| Crystal | Symmetry | Case | Theory | m_e* [m_e] |
|---|---|---|---|---|
| H₂In₂SSe | Pm | 2/2 superlattice | rev-vdW-DF2 | 0.27 |